Within HISS, Zn-on-Al substitutional defect near the amorphous Al₂O₃/amorphous InGaZn₄O₇ heterointerface (distance to interface 2 = 0.1 Å, in a-Al₂O₃, O coordination number 4) (remark: one site in one model; shallow levels aren't counted) is found to have a stable charge with the Fermi level at the VBM of amorphous InGaZn4O7 of 0.00 e and a stable charge with the Fermi level at the CBM of amorphous InGaZn4O7 of -1 e.
N-on-O substitutional defect near the amorphous HfO₂/amorphous InGaZn₄O₇ heterointerface (6.5 Å deep in the a-InGaZn₄O₇ layer measured from interface 2, bonded to 1 Ga, 1 In and 2 Zn) was studied in DFT (r2SCAN) (remark: one site in one model; shallow levels aren't counted; includes a wider rearrangement of the stack; a more oxidized form may be more stable), where its stable charge with the Fermi level at the VBM of amorphous InGaZn4O7 equals 5 e and its stable charge with the Fermi level at the CBM of amorphous InGaZn4O7 equals -1 e.